Crystal & System & Method & Remark & log10 of the rate constant of the reverse reaction in s⁻¹ at 250 °C \\
\hline
bare (110) face of tungsten & reaction [C4H7O]* + HfI4 → I* + [C4H7O]HfI3* at a full inhibitor layer of butanal (bound by butanal → C4H7O* + ½ H2; 4.0 per nm²), 1.48 nm² supercell, gas pressure 10 Pa & transition-state theory on optB88-vdW//r2SCAN+rVV10 & not checked against measurements; a product has no bond to the surface, and might desorb; from a constrained structure, not a true saddle; the top may be a constrained point on the way into the layer; with estimated vibrations & 5.4 \\